HfRe on amorphous ZrO2 / r²SCAN with HSE06 band edges (remark: a learned potential made the glass; doubtful) / p-type Schottky barrier height: 4.22 eV
Cu3Al (100)/InSe (0001) [P6_3/mmc] stack / r²SCAN+rVV10 / minimum interfacial distance: 2.47 angstrom / interface dipole (ID): 0.452 eV